| Formula | Symmetry | Method | Remark | Result |
|---|---|---|---|---|
| monoclinic silver nickelate | #12 | PBEsol | - | D(E) averaged from about 0.4 eV below to about 0.4 eV above EF 0.631 states/eV per atom; max. Γ phonon freq. (computed cell) 535.6 cm-1 |
| monoclinic strontium gallate | #4 | GAM | doubtful | direction-averaged hole mass mh (harmonic mean) 3.158 mₑ |
| cubic Rb₂SeI₆ | #225 | LDA | - | Voigt–Reuss–Hill shear modulus 7.41 GPa; Hill-averaged Young's modulus 20.29 GPa; C11 29.96 GPa; C12 23.66 GPa; C44 12.99 GPa |
| orthorhombic La₄O₄TeS | #65 | HSE06 | without LO-TO splitting | highest optical phonon frequency at Γ 546 cm-1 |